Calculated properties

The (001) facet of Pb2SO4F2 (C2/c) (12.3 Å thick film) was studied in PBEsol, where its surface energy equals 0.28 J/m².
The (11-20) facet of Al2B2P3As (P3m1) (7.0 Å thick film) was studied in HSE06, where its surface energy equals 0.38 J/m².
Within PBEsol, the (11-20) facet of HfV3In2C2 (hafnium vanadium indium carbide) (P3m1) (7.6 Å thick film) is found to have a surface energy of 2.32 J/m².
Within r²SCAN, the (110) surface of Sc5ZrAu4 (P4/mmm) (7.0 Å film) is found to have a surface energy of 1.25 J/m².
Within r²SCAN, the (11-20) facet of Zr2Ni3CuGa2 intermetallic (P3m1) (6.1 Å thick film) is found to have a surface energy of 2.04 J/m².
Within rigid-ion Morse (force field), the (100) surface of BaEr2NiO5 (Immm) (3.7 Å film) is found to have a surface energy of 1.35 J/m².
The (100) facet of HfVGe (hafnium vanadium germanide) (P4/nmm) (3.7 Å thick film) was studied in HSE06 (remark: doubtful: it includes the strain energy of another functional's geometry), where its surface energy equals 2.54 J/m².
Within HSE06, the (11-20) facet of Hf2CSe (R3m) (6.8 Å thick film) (remark: doubtful: it includes the strain energy of another functional's geometry) is found to have a surface energy of 2.22 J/m².
Within PBEsol, the (11-20) facet of SrCaAu2Sn2 intermetallic (P-3m1) (4.8 Å thick film) is found to have a surface energy of 0.83 J/m².
Within PET-OMat-S (machine-learned potential), the (100) facet of ZrIn2Al intermetallic (I4/mmm) (8.2 Å thick film) is found to have a surface energy of 1.17 J/m².
The (11-20) facet of Pb2CdSnTe4 (lead cadmium tin telluride) (R3m) (8.9 Å thick film) was studied in HISS (remark: doubtful: it includes the strain energy of another functional's geometry), where its surface energy equals 0.16 J/m².
Within HSE06, the (010) facet of GaAlB2P4 (Cm) (8.7 Å thick film) (remark: doubtful: it includes the strain energy of another functional's geometry) is found to have a surface energy of 0.96 J/m².
Within MEAM (force field), the (100) facet of Pt5Cu4 intermetallic (I4/mmm) (8.1 Å thick film) is found to have a surface energy of 1.70 J/m².
The (11-20) facet of CoNiCu2 intermetallic (R-3m) (6.2 Å thick film) was studied in EAM (force field), where its surface energy equals 1.93 J/m².
Within r2SCAN+SOC, the (110) facet of Nb5In intermetallic (P4/mmm) (9.6 Å thick film) is found to have a surface energy of 2.03 J/m².
The (101) facet of cesium hydrosulfide (I4/m) (6.0 Å thick film) was studied in PET-OMAD-S (machine-learned potential), where its surface energy equals 0.14 J/m².
Within SOGGA, the (100) facet of Hf5RhSb2 (hafnium rhodium antimonide) (I4/mcm) (10.9 Å thick film) (remark: doubtful: it includes the strain energy of another functional's geometry) is found to have a surface energy of 1.58 J/m².
The (11-20) surface of BaAg2 (P6/mmm) (9.6 Å film) was studied in PBEsol, where its surface energy equals 0.71 J/m².
The (10-10) surface of CaAuAl (P-62m) (18.5 Å film) was studied in PET-OMAD-S (machine-learned potential), where its surface energy equals 0.87 J/m².
The (110) surface of V8Au (I4/mmm) (6.3 Å film) was studied in r2SCAN+SOC (remark: doubtful: it includes the strain energy of another functional's geometry), where its surface energy equals 3.26 J/m².
Within HSE06, the (100) facet of MnCo5Zn2 intermetallic (I4/mmm) (10.0 Å thick film) (remark: doubtful: it includes the strain energy of another functional's geometry) is found to have a surface energy of 1.51 J/m².
The (110) facet of RuSn intermetallic (Pm-3m) (4.5 Å thick film) was studied in HSE06 (remark: doubtful: it includes the strain energy of another functional's geometry), where its surface energy equals 1.44 J/m².
Within HSE06, the (001) facet of Rb2GeBr2I2 (I4/mmm) (9.1 Å thick film) is found to have a surface energy of 0.06 J/m².
The (100) facet of Ti2ZnAl3 intermetallic (Cmmm) (5.8 Å thick film) was studied in HSE12s (remark: doubtful: it includes the strain energy of another functional's geometry), where its surface energy equals 2.01 J/m².